DFT results

| compound | case | method | remark | result |
|---|---|---|---|---|
| C impurity at the coincidence interface of (111)-oriented Rh and (0001)-oriented Ti | 1.00 nm² of interface per solute atom, supercell with 16:13 surface cells, rotation angle 13.9°, in-plane strains in Ti of 1.6% and 1.6% | DFT-PBEsol | the same calculation in r2SCAN missed its lab check; an idealized interface, with no sites tried inside the Ti; a lower structure may exist; the conductor would break within itself first | Δ(2γ_int) per solute atom in the Rice-Wang model, solute on the Ti fracture surface (negative = embrittling) -1.05 eV |
| Mn substituting for Rh at the Σ3 (112)[1-10] symmetric tilt grain boundary in RhAl with the CsCl structure | one solute per 0.87 nm² of boundary area | DFT-r2SCAN | not checked against measurements | change in ideal work of separation per segregant atom, Rice-Wang thermodynamic model, segregant at its most favourable site on either fracture surface (negative if embrittling) -0.81 eV; W_sep(segregated) − W_sep(clean), solute at the lowest-energy site on either fracture surface -0.15 J m-2; solute segregation energy to the free surface of RhAl, substitutional bulk reference, most favourable site on either fracture surface (negative favours segregation) -1.20 eV |
| S substituting for Co at the coincidence interface of Si-terminated CoSi2(111) with Ru(0001) | 0.86 nm² of interface per solute atom, supercell with 7:13 surface cells, rotation angle 5.2°, in-plane strains in Ru of 2% and 2% | RPBE | the same calculation in r2SCAN missed its lab check; an idealized interface, with no sites tried inside the Ru; the conductor would break within itself first | ΔW_sep per solute atom (Rice-Wang), solute on the CoSi₂ fracture surface, negative for embrittlement -1.71 eV |
| interstitial N at the Σ7 (321)[-111] symmetric tilt grain boundary in CsCl-type NiAl | one solute per 0.92 nm² of boundary area | RPBE | not checked against measurements | change in ideal work of separation per segregant atom, Rice-Wang thermodynamic model, segregant at its most favourable site on either fracture surface (negative if embrittling) -0.69 eV |
| Cl replacing Ru at the coincidence heterointerface of RuAl(110) and the Ta-terminated (0001) face of WC-prototype TaN | 1 solute per 1.51 nm², 6:10 surface unit cell match, twist angle 24.7°, TaN strain 1.6% and -0.5% | DFT-r2SCAN | this method missed its lab check; an idealized interface, with no sites tried inside the TaN; the host has moments that may be an artifact; the conductor would break within itself first | ΔW_sep per solute atom (Rice-Wang), solute on the TaN fracture surface, negative for embrittlement -5.39 eV; change in Griffith work of interfacial separation due to the solute, per unit area, solute on the TaN free surface after cleavage -0.57 J m-2 |
| silver at the Σ5 (210)[001] symmetric tilt grain boundary in bcc molybdenum | one solute per 0.89 nm² of boundary area | RPBE | only its sign in r2SCAN was checked against measurements | change in ideal work of separation per segregant atom, Rice-Wang thermodynamic model, segregant at its most favourable site on either fracture surface (negative if embrittling) -1.60 eV |
| interstitial N at the (211) twin boundary in θ-CuAl2 | one solute atom per 0.74 nm² | RPBE | not checked against measurements | change in ideal work of separation per segregant atom, Rice-Wang thermodynamic model, segregant at its most favourable site on either fracture surface (negative if embrittling) 0.32 eV |
| interstitial H atom at the coincidence interface formed by the Al₃Sc(111) and Ru(0001) surfaces | 0.87 nm² of interface per solute atom, supercell with 3:13 surface cells, rotation angle 16.1°, in-plane strains in Ru of 2.7% and 2.7% | DFT-PBEsol | the same calculation in r2SCAN missed its lab check; an idealized interface, with no sites tried inside the Ru; the conductor would break within itself first | Δ(2γ_int) per solute atom in the Rice-Wang model, solute on the Ru fracture surface (negative = embrittling) -0.72 eV |
| interfacial In in the Mo(110)/Al₂O₃(0001) coincidence interface (alpha polymorph of Al₂O₃, Al-terminated) | 1 solute per 0.77 nm², 11:4 surface unit cell match, twist angle 7.1°, Al₂O₃ strain 2.4% and -3.9% | RPBE | the same calculation in r2SCAN missed its lab check; an idealized interface, with no sites tried inside the Al2O3; the cell's two interfaces act on each other across the thin layer | Δ(2γ_int) per solute atom in the Rice-Wang model, solute on the Mo fracture surface (negative = embrittling) -1.67 eV |
| titanium at the [1-10] tilt Σ11 (113) symmetric coincidence-site-lattice grain boundary in FCC Cu | one solute per 0.85 nm² of boundary area | RPBE | only its sign in r2SCAN was checked against measurements | change in ideal work of separation per segregant atom, Rice-Wang thermodynamic model, segregant at its most favourable site on either fracture surface (negative if embrittling) -0.06 eV |
| Si substituting for Ni at the coincidence interface of NiAl(110) with Si-terminated 3C-SiC(111) | 1 solute per 1.16 nm², 10:14 surface unit cell match, twist angle 10.9°, SiC strain 1.4% and -0.6% | DFT-PBEsol | the same calculation in r2SCAN missed its lab check; an idealized interface, with no sites tried inside the SiC | ΔW_sep per solute atom (Rice-Wang), solute on the NiAl fracture surface, negative for embrittlement -0.40 eV |
| Ta at the coincidence interface of Ru(0001) with Si-terminated 3C-SiC(111) | one solute atom per 0.76 nm², matched at 4:3 surface cells, rotated by 30°, SiC strained by 1.4% and 1.4% | DFT-PBEsol | the same calculation in r2SCAN missed its lab check; an idealized interface, with no sites tried inside the SiC; a lower, rearranged form on a fracture surface isn't counted; includes a transfer of charge that parted faces wouldn't have | ΔW_sep per solute atom (Rice-Wang), solute on the SiC fracture surface, negative for embrittlement 2.95 eV |
| S replacing Al at the coincidence heterointerface of IrAl(110) and the Ta-terminated (0001) face of WC-prototype TaN | 1 solute per 1.14 nm², 9:16 surface unit cell match, twist angle 5.9°, TaN strain -0.4% and -4.2% | DFT-r2SCAN | this method missed its lab check; an idealized interface, with no sites tried inside the TaN; the host has moments that may be an artifact; the conductor would break within itself first | ΔW_sep per solute atom (Rice-Wang), solute on the TaN fracture surface, negative for embrittlement -2.81 eV; change in Griffith work of interfacial separation due to the solute, per unit area, solute on the TaN free surface after cleavage -0.39 J m-2 |
| F at the fcc Ir Σ5 (310)[001] symmetric tilt GB | one solute per 0.94 nm² of boundary area | DFT-r2SCAN | only its sign was checked against measurements; a lower, rearranged form isn't counted | change in ideal work of separation per segregant atom, Rice-Wang thermodynamic model, segregant at its most favourable site on either fracture surface (negative if embrittling) -3.40 eV; W_sep(segregated) − W_sep(clean), solute at the lowest-energy site on either fracture surface -0.58 J m-2 |
| Al at the (11-24)[1-100] symmetric tilt grain boundary in hcp Ru | one solute atom per 0.65 nm² | RPBE | only its sign in r2SCAN was checked against measurements | change in ideal work of separation per segregant atom, Rice-Wang thermodynamic model, segregant at its most favourable site on either fracture surface (negative if embrittling) -0.78 eV |
| Cl-doped Ir(111)/bilayer graphene coincidence interface | one solute atom in 0.83 nm², cells matched 13:16 at the surfaces, in-plane twist 13.9°, graphene strains -0.5% and -0.5% | r2SCAN+rVV10 | the same calculation in r2SCAN missed its lab check; an idealized interface, with no sites tried inside the graphene | segregation-induced change in the ideal work of separation per solute atom left on the graphene side (Rice-Wang, negative = embrittling) 0.64 eV; change in the work of separation per area (solute on the graphene fracture surface) 0.12 J/m² |
| interstitial O at the coincidence interface of tetragonal WSi2(110) with Ta-terminated WC-type TaN(0001) | one solute atom per 0.71 nm², matched at 4:9 surface cells, rotated by 0.2°, TaN strained by 3.1% and 2.3% | DFT-r2SCAN | this method missed its lab check; an idealized interface, with no sites tried inside the TaN; the host has moments that may be an artifact; the conductor would break within itself first | ΔW_sep per solute atom (Rice-Wang), solute on the WSi₂ fracture surface, negative for embrittlement -0.45 eV; change in Griffith work of interfacial separation due to the solute, per unit area, solute on the WSi₂ free surface after cleavage -0.10 J m-2 |
| Mn segregant at the Ta-terminated Rh(111)/WC-type TaN(0001) coincidence interface | 1 solute per 1.00 nm², 16:13 surface unit cell match, twist angle 13.9°, TaN strain 1.5% and 1.5% | DFT-PBEsol | the same calculation in r2SCAN missed its lab check; an idealized interface, with no sites tried inside the TaN; the conductor would break within itself first | Δ(2γ_int) per solute atom in the Rice-Wang model, solute on the Rh fracture surface (negative = embrittling) -0.05 eV |
| magnesium at the coincidence-lattice interface of copper (111) with the (0001) face of β-phase Si₃N₄ | 1 solute per 0.50 nm², 9:1 surface unit cell match, twist angle 0°, Si₃N₄ strain -0.3% and -0.3% | RPBE | the same calculation in r2SCAN missed its lab check; an idealized interface, with no sites tried inside the Si3N4; the conductor would break within itself first; the fracture surfaces are metastable; includes a transfer of charge that parted faces wouldn't have | ΔW_sep per solute atom (Rice-Wang), solute on the Si₃N₄ fracture surface, negative for embrittlement -0.28 eV |
| H at the Rh(111)/TiN(001) coincidence interface | 1 solute per 1.00 nm², 16:11 surface unit cell match, twist angle 4.3°, TiN strain 2.4% and -0.8% | RPBE | the same calculation in r2SCAN missed its lab check; an idealized interface, with no sites tried inside the TiN | Δ(2γ_int) per solute atom in the Rice-Wang model, solute on the Rh fracture surface (negative = embrittling) -0.53 eV |
| manganese at the coincidence-lattice interface of rhodium (111) with the (0001) face of β-phase Si₃N₄ | 1 solute per 1.56 nm², 25:3 surface unit cell match, twist angle 30°, Si₃N₄ strain 2% and 2% | DFT-PBEsol | the same calculation in r2SCAN missed its lab check; an idealized interface, with no sites tried inside the Si3N4 | Δ(2γ_int) per solute atom in the Rice-Wang model, solute on the Rh fracture surface (negative = embrittling) 0.18 eV |
| Si-site Sb at the symmetric tilt grain boundary with (112) boundary plane and [1-10] tilt axis in C11b WSi₂ | one solute per 0.82 nm² of boundary area | DFT-PBEsol | not checked against measurements | change in ideal work of separation per segregant atom, Rice-Wang thermodynamic model, segregant at its most favourable site on either fracture surface (negative if embrittling) -1.89 eV |
| C54 TiSi₂ with Cl substituted on Si sites at the (011) twin boundary | area per solute 1.13 nm², axis convention a < b < c | DFT-PBEsol | not checked against measurements; the fracture surfaces are metastable | change in ideal work of separation per segregant atom, Rice-Wang thermodynamic model, segregant at its most favourable site on either fracture surface (negative if embrittling) -3.83 eV |
| substitutional S on the Sc site at the Σ5 (210)[001] symmetric tilt grain boundary in L1₂-ordered Al₃Sc | one solute per 1.12 nm² of boundary area | DFT-PBEsol | not checked against measurements; a lower, rearranged form isn't counted | Rice-Wang embrittlement energy per solute atom, signed negative for embrittlers and positive for cohesion enhancers, solute not redistributed after cleavage -1.09 eV |
| interfacial Bi in the Cu(111)/Al₂O₃(0001) coincidence interface (alpha polymorph of Al₂O₃, O-terminated) | 1 solute per 0.72 nm², 13:4 surface unit cell match, twist angle 13.9°, Al₂O₃ strain -4.2% and -4.2% | DFT-PBEsol | the same calculation in r2SCAN missed its lab check; an idealized interface, with no sites tried inside the Al2O3; the fracture surfaces are metastable; the conductor would break within itself first; the bare oxygen-rich face may have a lower form | Δ(2γ_int) per solute atom in the Rice-Wang model, solute on the Cu fracture surface (negative = embrittling) -1.95 eV |
| Mg segregant at the Ta-terminated Cu(111)/WC-type TaN(0001) coincidence interface | 1 solute per 0.66 nm², 4:3 surface unit cell match, twist angle 30°, TaN strain -0.6% and -0.6% | DFT-r2SCAN | this method missed its lab check; an idealized interface, with no sites tried inside the TaN; the host has moments that may be an artifact; the conductor would break within itself first | ΔW_sep per solute atom (Rice-Wang), solute on the TaN fracture surface, negative for embrittlement -0.70 eV; change in Griffith work of interfacial separation due to the solute, per unit area, solute on the TaN free surface after cleavage -0.17 J m-2 |
| interstitial N at the coincidence interface of tetragonal MoSi2(110) with two sheets of graphene | one solute atom in 0.71 nm², cells matched 4:13 at the surfaces, in-plane twist 13.9°, graphene strains 2.1% and 1.8% | RPBE+D4 | the same calculation in r2SCAN missed its lab check; an idealized interface, with no sites tried inside the graphene | segregation-induced change in the ideal work of separation per solute atom left on the graphene side (Rice-Wang, negative = embrittling) 5.50 eV |
| N at the coincidence interface of Mo(001) with TiN(001) | one solute atom per 0.79 nm², matched at 8:9 surface cells, rotated by 45°, TiN strained by -0.7% and -0.7% | RPBE | the same calculation in r2SCAN missed its lab check; an idealized interface, with no sites tried inside the TiN | Δ(2γ_int) per solute atom in the Rice-Wang model, solute on the Mo fracture surface (negative = embrittling) -1.11 eV |
| interstitially dissolved N at the [001] symmetric tilt Σ5 (310) boundary in CsCl-type IrAl | one solute per 0.85 nm² of boundary area | DFT-PBEsol | not checked against measurements | change in ideal work of separation per segregant atom, Rice-Wang thermodynamic model, segregant at its most favourable site on either fracture surface (negative if embrittling) -0.48 eV |
| sulfur substituted for nickel at the (110) twin boundary in MnP-structured NiSi | one solute per 0.68 nm² of boundary area | DFT-r2SCAN | not checked against measurements; the fracture surfaces are metastable | Rice-Wang embrittlement energy per solute atom, signed negative for embrittlers and positive for cohesion enhancers, solute not redistributed after cleavage -2.18 eV; change in work of separation per unit area (solute left in its as-cleaved position) -0.51 J m-2; E_seg^FS (substitutional in bulk NiSi → as-cleaved surface site, negative = bound) -2.78 eV |
| interstitial N at the coincidence interface of Al3Sc(111) with two sheets of graphene | one solute atom in 0.87 nm², cells matched 3:16 at the surfaces, in-plane twist 30°, graphene strains 1.8% and 1.8% | r2SCAN+rVV10 | the same calculation in r2SCAN missed its lab check; an idealized interface, with no sites tried inside the graphene | ΔW_sep per solute atom (Rice-Wang), solute on the Al₃Sc fracture surface, negative for embrittlement -0.01 eV; change in Griffith work of interfacial separation due to the solute, per unit area, solute on the Al₃Sc free surface after cleavage 0.00 J m-2 |
| Ga impurity at the coincidence interface of (111)-oriented Cu and (0001)-oriented Ru | 0.72 nm² of interface per solute atom, supercell with 13:12 surface cells, rotation angle 16.1°, in-plane strains in Ru of -2.7% and -2.7% | DFT-r2SCAN | this method missed its lab check; an idealized interface, with no sites tried inside the Ru; the conductor would break within itself first | Δ(2γ_int) per solute atom in the Rice-Wang model, solute on the Ru fracture surface (negative = embrittling) 0.14 eV; Δ(2γ_int), solute on the Ru fracture surface 0.03 J m-2 |